First-principles data

r²SCAN+D3(BJ) gives SnWO5 (I4mm) a formation energy of -1.85 eV per atom.
r2SCAN predicts that Fe6PtPd5 (P4/mmm) (remark: doubtful: it includes the strain energy of another functional's geometry) has a formation energy of -0.16 eV per atom.
MACE-MPA-0 (machine-learned potential) gives Al4P3As (I-42m) a formation energy of -0.60 eV per atom.
r²SCAN+rVV10 predicts that ordered PbGe0.25Sn0.75 (Cm) has a formation energy of 0.19 eV per atom.